| formula | symmetry | system | method | result | expt. |
|---|---|---|---|---|---|
| InGa3Se4 | P3m1 | under uniaxial strain of -1.2% in the [11-20] direction | PBE+D3(BJ) | calculated VBM–CBM gap 0.65 eV | - |
| PtPdNi2Si4 | Pm | -0.75% uniaxial strain along [010] | RPBE | cell volume per atom 14.1 A^3/atom | - |
| GeSi7C8 | R3m | (0001) biaxial strain, ε = +0.8% | GGA-PBE | average electron effective mass 0.45 m0 | - |
| La3TaO7 | Cmmm | - | GGA-PBE | formation energy -3.38 eV/atom | - |
| germanium selenide (GeSe) | - | two-dimensional structure, +1.5% in-plane biaxial strain | DFT-LDA | lowest ω_opt(Γ) (< 0 if imaginary) 71.16 cm^-1 | - |
| K2PbHfO4 | P-3m1 | - | GGA-PBE | average DOS within approximately ±0.2 eV of the Fermi level 0.725 states/eV per atom | - |
| GaAlAsBi | I212121 | -1% biaxial strain in the (001) plane | r²SCAN | strain energy E_s 1.606 meV atom⁻¹; mean in-plane stress σ_∥ (positive = tensile) -0.932 GPa | - |
| yttrium orthoaluminate (YAlO3) | R32 | - | GGA-PBE | bulk elastic modulus 171 GPa | YAlO3 (Pnma): bulk modulus 200.4 GPa |